Calculated properties

At the HSE06 level, orthorhombic La3MgN (Pmmm) shows a calculated E_gap of 0.0 eV.

At the PBEsol level, orthorhombic Ru3Ta (Pmm2) shows a calculated E_gap of 0.0 eV.

According to HSE06, trigonal ordered Zn0.5Hg0.5Se0.5Te0.5 (P3m1) has a calculated E_gap of 0.2 eV.

According to r2SCAN+D3(BJ), trigonal ordered InFeS0.5Te1.5 (P3m1) has a calculated E_gap of 0.0 eV.

At the HSEsol level, orthorhombic Pt5Rh (Cmmm) shows a calculated E_gap of 0.0 eV.

According to HSE06, Sn3Se4 (Pbam) (on the lattice of Pb3Se4) has a calculated E_gap of 0.0 eV.

According to HSE06, Fe4CoPt3 (P4/mmm) (on the lattice of Fe4CoNi3) has a calculated E_gap of 0.0 eV.

According to HSE06, alpha-SrSiO3 (C2/c) (-1.2% uniaxial strain along [010]) has a calculated E_gap of 6.4 eV.